[rev-vdW-DF2] BaCa3La2N4 [Pm]: electronic density of states near the Fermi level (within about 0.4 eV) = 0.270 states/eV per atom, mixing energy relative to Ca2LaN2 and Ba2LaN2 in the R-3m structure = 11.47 meV atom⁻¹
[r2SCAN] CaAgCu4 [I-4m2]: average volume per atom = 15.0 Å³/atom
[LDA] GaYGe [P3m1, no. 156], (11-20) facet, 4.1 Å thin film (remark: doubtful: it includes the strain energy of another functional's geometry): specific surface energy = 1.25 J m⁻²
[HSE06] Ca5As4P4 [C2/m, no. 12], neutral vacancy on the As sublattice (V_As), 26-atom host supercell, chemical potentials taken from the elemental phases (remark: doubtful: it includes the strain energy of another functional's geometry): defect formation enthalpy ΔHf = 2.21 eV
[PBEsol] diniobium carbide [P-3m1, no. 164], Ru-for-Nb substitution (Ru_Nb), 1 of 18 replaced: energy of substitution = 1.07 eV
[r2SCAN-L] indium vanadate-V, Sc-for-vanadium substitution (Sc_V), 1 of 4 replaced: calculated largest spacing between adjacent energy levels near the Fermi level = 1.353 eV, calculated E_LUMO − E_HOMO = 1.353 eV
[r2SCAN+rVV10] PbNi10SiAs2 [I4/mmm, no. 139]: average volume per atom = 12.3 Å³/atom
[PBEsol] Ag7Au [Fm-3m, no. 225], neutral interstitial O atom (O_i), 32-atom host supercell, Au-rich regime (remark: doubtful): defect formation enthalpy ΔHf = 0.99 eV
[PBEsol] ZnLiKTe2 [I-4m2, no. 119]: C33 = 39.53 GPa, C44 = 6.61 GPa, Voigt-Reuss-Hill Poisson ratio ν_VRH = 0.295, polycrystalline longitudinal sound velocity = 2.949 km/s, transverse sound velocity vt of the polycrystalline aggregate = 1.590 km/s, Debye characteristic temperature from elastic data = 174.9 K
[r2SCAN] Ra2ZnTeO6 [Fm-3m], Sb substituting for Zn, 1 in 4: length of lattice vector a = 8.383 angstrom, average bond length at the dopant site (6 nearest neighbors) = 2.209 angstrom, ΔV_atom/V_atom = 3.892 %
[vdW-DF2] Sn3Si2 [R3m, no. 160] (remark: doubtful: it includes the strain energy of another functional's geometry): formation enthalpy = 0.22 eV per atom
[HSE06] Sn2PtLa [P21/m, no. 11]: electronic density of states near the Fermi level (within about 0.4 eV) = 0.300 states/eV per atom
[PBEsol] Zn7MgO8 [C2, no. 5], neutral vacancy on the O sublattice (V_O) (site 3 of 4), 32-atom host supercell, chemical potentials taken from the elemental phases: defect formation enthalpy ΔHf = 4.19 eV
[SG4] ZnNi5Sc4 [P4/mmm, no. 123], neutral interstitial C atom (C_i), 40-atom supercell (remark: doubtful: the cells may differ in a second way, such as a distortion that only some of them made, so their differences needn't come from the stated change): electronic density of states near the Fermi level (within about 0.4 eV) = 0.597 states/eV per atom
[r2SCAN] WScRa2O6 [Fm-3m, no. 225], neutral W-on-Sc antisite defect (W_Sc), 40-atom supercell: electronic density of states near the Fermi level (within about 0.4 eV) = 0.272 states/eV per atom
[r2SCAN+D3(BJ)-ATM] Y4N3 [R-3m] (remark: doubtful: it includes the strain energy of another functional's geometry): formation enthalpy = -1.73 eV per atom